Computed values

formula  symmetry  system  theory  surface energy [J/m²]
YPt4In4  P63/mmc, #194  (11-20) surface  DFT-r2SCAN  1.14
In2GeS  I-42d, #122  (101) surface  r²SCAN+rVV10  0.74
Pt2Te3  R-3m, #166  (0001) surface  r²SCAN+rVV10  0.25
Y6RhAg5  Cmmm, #65  (041) surface  DFT-r2SCAN  1.09
Zr2N  P42/mnm, #136  (201) surface  r²SCAN+rVV10  2.59
Ta5W  C2/m  (20-1) surface  DFT-r2SCAN  2.75
V5GeSi2  I4/mcm  (112) surface  DFT-PBEsol  2.49
YScAl  Cmcm, #63  (010) surface  DFT-r2SCAN  1.19
Sr3PbI8  P-1, #2  (2-10) surface  DFT-r2SCAN  0.17
La2Ni4CuGe3  P-4m2  (103) surface, no spin  DFT-r2SCAN  1.29
Ba2LaRuO6  C2/m, #12  (111) surface  DFT-r2SCAN  0.96
ZrSnO4  P2/c, #13  (11-1) surface  DFT-r2SCAN  1.31